Simulation summary

formula  case  functional  remark  energy of mixing from In4Se3S and In4Te3S as such sheets [meV/atom]
ordered InTe₀.₂₅Se₀.₅S₀.₂₅  freestanding sheet  GAM  doubtful: it includes the strain energy of another functional's geometry  0.176
ordered InTe₀.₆₂₅Se₀.₁₂₅S₀.₂₅  freestanding sheet  PET-MAD-S 1.6 (machine-learned potential)  -  0.331